Formula, System, Method, Remark, Fermi energy relative to the Ge VBM at which charge states +1 and -1 are equally stable [eV]
interstitial H near the interface of GeO2 on Ge(001), "1.9 Å into the amorphous GeO2 from interface 2, bonded to 1 O at charge +1, bonded to 1 Ge at charge -1", HISS, one site in one model; one charge is only metastable; its rebonding leaves an atom further out short of a bond; the same calculation in HSE06 missed its lab check, 0.98